{"formula": "CoSbS", "sg": "Pbca", "xc": "r2SCAN+rVV10", "elastic shear modulus [GPa]": 93, "elastic modulus (E) [GPa]": 225}
{"formula": "GaAsS3", "sg": "Cmc21", "xc": "rev-vdW-DF2", "V/N [Å3/atom]": 20.1}